Q: What does r2SCAN ΔSCF on HSE06 geometries give for an O atom (bonded to 2 Si at 1.61 to 1.63 Å with an angle of 166°; 1.6 Å from the defect's centre; 0.4 Å into the amorphous SiO2 from the interface) at a Si dangling bond (backed by two Si and one O) (charge 0; spin moment 1 μB; 0.8 Å into the Si from the interface) in a stack of SiO$_2$/Si(001) interface at a compressive biaxial strain of 1.5% (remark: atoms' shifts narrowly missed their lab check; one small model of the interface; the mean of any spin-split line)?
A: The defect-induced shift in the O 1s binding energy of the same atom is -0.01 eV.

Q: What does PBEsol ΔSCF on HSE06 geometries give for an O atom (bonded to 1 H at 0.98 Å and 3 Hf at 2.13 to 2.55 Å; bonded to the added H; 3.1 Å into the monoclinic HfO2 from the interface) at an O vacancy with added 2 H (charge +4; 1.6 Å into the monoclinic HfO2 from the interface) in a stack of monoclinic HfO2(001) on amorphous SiO2 (remark: atoms' shifts narrowly missed their lab check; one small model of the interface; the passivant doesn't stay bonded at the defect)?
A: The O 1s BE shift vs. the mean BE inside defect-free m-HfO$_2$ is 3.20 eV, the initial-state contribution to the O 1s core-level shift relative to the average line inside defect-free monoclinic HfO$_2$ is 2.61 eV and the final-state (screening) contribution to the O 1s binding-energy shift with respect to the mean peak position inside the monoclinic HfO$_2$ without the defect is 0.59 eV.

Q: What does r2SCAN ΔSCF give for interstitial O next to interstitial O in 4H-SiC (space group P63mc) (4H polytype, charge -2, atom: O with 4 Si at 1.77 to 1.88 Å and 1 O at 2.30 Å, part of the defect) (remark: such values missed their lab check)?
A: The O 1s core-level binding energy shift relative to substitutional O on the C site in charge state +2 is -4.51 eV, the initial-state term of ΔE$_B$(O 1s) (reference: O on the C site, defect charge +2) is -5.30 eV and the final-state contribution to the O 1s core-level shift relative to O on the C site in charge state +2 is 0.79 eV.

Q: What does r2SCAN ΔSCF on HSE06 geometries give for an O atom (bonded to 2 Al at 1.83 to 2.03 Å and 2 Zn at 1.96 to 2.00 Å; bonded to the added Al; 0.6 Å into the amorphous InGaZn4O7 from the interface) at Al on Zn's site with added H (charge +2; 2.2 Å into the amorphous InGaZn4O7 from the interface) in a stack of amorphous Al$_2$O$_3$ film on amorphous InGaZn$_4$O$_7$ (remark: atoms' shifts narrowly missed their lab check; one small model of the interface; includes a wider rearrangement of the stack)?
A: The defect-induced shift in the O 1s binding energy of the same atom is 0.99 eV.

Task: estimate the HSE06 ΔSCF on r2SCAN geometries result for a defect pair of Ge substituting for Si and N substituting for O ($\mathrm{Ge_{Si}}$–$\mathrm{N_{O}}$) in quartz (SiO$_2$) (space group P3$_2$21) (charge -1, atom: O with 1 Si at 1.60 Å and 1 Ge at 1.79 Å, 1.8 Å from the defect) (remark: such values missed their lab check).
Answer: ΔBE(O 1s) vs. defect-free bulk -1.77 eV

Task: estimate the r2SCAN ΔSCF result for an O atom (of a hydroxyl; neighbours In at 2.18 Å (which has 6 O), In at 2.23 Å (5 O), In at 2.36 Å (6 O); H at 0.984 Å; 0.98 Å from the defect) at interstitial H (charge +1; as a hydroxyl; nearest metals In at 2.5 Å, In at 2.6 Å, In at 2.9 Å, In at 3.1 Å and In at 3.3 Å) in amorphous In$_2$O$_3$ (remark: a learned potential made the glass; the structure isn't a minimum in HSE06; without the cell's charged background, about 0.2 eV higher per unit of positive charge).
Answer: E$_B$(O 1s) − ⟨E$_B$(O 1s, defect-free film)⟩ 2.08 eV

Task: estimate the HSE06 ΔSCF on r2SCAN geometries result for an O atom (of a hydroxyl; neighbours Ga at 2.02 Å (which has 5 O), Zn at 2.02 Å (5 O), Ga at 2.08 Å (5 O); H at 0.970 Å; 0.97 Å from the defect) at interstitial H (charge +1; as a hydroxyl; nearest metals Ga at 2.4 Å, Ga at 2.7 Å, Zn at 2.7 Å, Ga at 2.8 Å and Ga at 3.2 Å) in amorphous InGaZnO4 (remark: a learned potential made the glass; includes a lasting rearrangement of the glass; without the cell's charged background, about 0.2 eV higher per unit of positive charge).
Answer: E$_B$(O 1s) − ⟨E$_B$(O 1s, defect-free film)⟩ 1.99 eV

Q: What does r2SCAN ΔSCF give for an O atom (neighbours Zn at 1.91 Å (which has 3 O), Zn at 2.01 Å (4 O), Zn at 2.08 Å (4 O), Zn at 2.11 Å (4 O), Zn at 2.47 Å (5 O)) in amorphous In-Zn oxide (In:Zn = 1:3) (defect-free, quenched sample 3) (remark: not checked against measurements; a learned potential made the glass)?
A: The E$_B$(O 1s) − ⟨E$_B$(O 1s, defect-free film)⟩ is 0.00 eV.